Computed values

1. Sr3NiCu3(100) surface in C2/m, #12, spin-paired calculation: r²SCAN surface energy 0.3 J/m²
2. Sr2YPaO6(110) surface in P2_1/c, #14: r²SCAN surface energy 1.1 J/m²